| Formula | Symmetry | Case | Theory | Remark | Formation energy [eV] |
|---|---|---|---|---|---|
| Ga6NP3As2 | Pm | neutral Ga-on-P antisite defect (site 3 of 3), 24-atom supercell, elemental reference states | r2SCAN | doubtful | 2.19 |
| ordered NbAs0.25P0.75 | Cm | neutral As-on-P antisite defect (site 5 of 6), 32-atom supercell, elemental reference states | PET-OMat-S (machine-learned potential) | - | 0.68 |
| Pb7S3SeTe3 | Cm | neutral Pb-on-S antisite defect (site 3 of 3), 42-atom supercell, elemental reference states | PBEsol | doubtful | 2.87 |
| Ni3PdTi8 | P4/mmm | neutral Pd-on-Ti antisite defect (site 2 of 4), 48-atom supercell, elemental reference states | r2SCAN | doubtful | 0.03 |
| AlGa3P2As2 | Pm | neutral Al-on-Ga antisite defect (site 2 of 3), 32-atom supercell, elemental reference states | r2SCAN | - | -0.36 |
| RuScSr2O6 | C2/m | neutral vacancy on the O sublattice (5-fold site), 30-atom supercell, elemental reference states | HSE06 | not the ground state; doubtful: it includes the strain energy of another functional's geometry | 3.71 |
| PdIrY2C | P4/mmm | neutral vacancy on the Ir sublattice, 40-atom supercell, elemental reference states | PBEsol | - | 3.64 |
| Hf2Ni9Sn | P4/mmm | neutral Ni vacancy (site 1 of 4), 48-atom cell, from the pure elements | r²SCAN+rVV10 | - | 1.10 |
| PbNaCsF6 | P312 | neutral F interstitial, 27-atom supercell, elemental reference states | r²SCAN+rVV10 | - | 0.23 |
| Sr3Ta2TiO9 | P-3m1 | neutral O vacancy (next to 1 Ta and 1 Ti), 30-atom cell, from the pure elements | SevenNet-l3i5 (machine-learned potential) | - | 5.84 |
| GaCd2CuTe4 | I-42m | neutral vacancy on the Cd sublattice, 32-atom supercell, elemental reference states | BEEF-vdW | doubtful: it includes the strain energy of another functional's geometry | 1.34 |
| CoCrTi2 | P4/mmm | neutral vacancy on the Co sublattice, 32-atom supercell, elemental reference states | PBEsol | - | 1.91 |
| Mg5Cd3S8 | P-4 | neutral Mg-on-Cd antisite (site 2 of 2), 32-atom cell, from the pure elements | r2SCAN | - | -1.69 |
| Sc8CN3S3 | R-3m | neutral C-on-N antisite defect, 60-atom supercell, elemental reference states | r2SCAN | - | 2.16 |
| ordered InAs0.875Sb0.125 | I-42m | neutral Sb-on-As antisite defect (site 2 of 3), 32-atom supercell, elemental reference states | PBEsol | - | 0.37 |
| Al4Mg8Ca | C2/m | neutral Mg-on-Al antisite defect, 26-atom supercell, elemental reference states | HSE06 | doubtful: it includes the strain energy of another functional's geometry | 0.26 |